SrGe2VO7 (No. 5) by r2SCAN+U => electron effective mass m* 9.50 m₀
KLiNp2Cl8 (No. 2) by r2SCAN+rVV10 => absolute local spin moment on Np including SOC 3.53 μB, total spin magnetization with SOC 7.76 μB per formula unit
Pd3Au2Zn (Cmmm) by r²SCAN => C44 86.4 GPa, C55 82.3 GPa, C66 11.2 GPa
VPd4Ag (No. 47) by r²SCAN => Pd–Pd nearest-neighbor distance 2.64 Å, NN V–Pd separation 2.68 Å, Ag–Ag nearest-neighbor distance 2.77 Å
InBF4 (No. 62) by r²SCAN => bulk elastic modulus 19 GPa
Tl3Cd2I7 (Pbam) by r2SCAN+rVV10 => modulus of rigidity (G) 7.9 GPa, tensile modulus 20.6 GPa, Poisson coefficient 0.30, density ρ 6.30 g cm⁻³, K 16.9 GPa, universal anisotropy factor AU 0.36
SrTiN2 (No. 129) by r²SCAN => electron effective mass in the ab plane 0.22 m₀
CaSc3Pd4 (No. 123) by r²SCAN => scandium 3d occupation number per atom 1.7, Sc 3d-band center vs. EF (occupied states) -2.47 eV, palladium 4d occupation number per atom 9.4, Pd 4d-band center vs. EF (occupied states) -3.52 eV
NaCuMnTe2 (No. 156) by r2SCAN+rVV10 => electron effective mass m* 2.00 m₀
Ba2Gd2Si4O13 (No. 15) by r²SCAN => electron DOS effective mass 32 m₀, Nc at 300 K 4.5e+21 cm⁻³, energy difference from the first conduction band to the next with the same spin 0.00 eV, effective hole mass 11 m₀, density of states effective mass of holes 9.4 m₀, hole effective density of states (Nv) at 300 K 7.2e+20 cm⁻³
Rb2NaScAt6 (No. 225) by r2SCAN+rVV10 => electron DOS effective mass 8.5 m₀, Nc at 300 K 6.3e+20 cm⁻³, splitting between the lowest and second-lowest conduction bands 0.00 eV, effective hole mass 1.0 m₀, density of states effective mass of holes 4.2 m₀, hole effective density of states (Nv) at 300 K 2.2e+20 cm⁻³
RhNb3(PO4)6 (No. 146) by r²SCAN => electron effective mass m* 6.40 m₀
Tl3Ce3TiS8 (No. 166) by r2SCAN+rVV10 => site-projected magnetic moment of Ti 0.09 μB
AgBi3O6 (No. 36) by r²SCAN => NN Ag–O separation 2.11 Å, NN Bi–O separation 2.21 Å
Sr2Ir3AuGa4 (P-4m2) by r²SCAN => iridium 5d occupation number per atom 8.3, Ir 5d-band center vs. EF (occupied states) -2.49 eV, gold 5d occupation number per atom 9.6, Au 5d-band center vs. EF (occupied states) -5.50 eV, gallium 4s occupation number per atom 1.3, Ga 4s-band center vs. EF (occupied states) -6.92 eV
Ca3Ir4Ga4 (No. 217) by r²SCAN (remark: metallic, and in good metals electrons carry most of the heat) => Pugh ratio (K/G) 2.72, longitudinal speed of sound 4.49 km/s, transverse elastic wave velocity vt 2.23 km/s, average elastic wave velocity vm 2.50 km/s, Debye temperature (ΘD) 274 K, κL,min 0.67 W/mK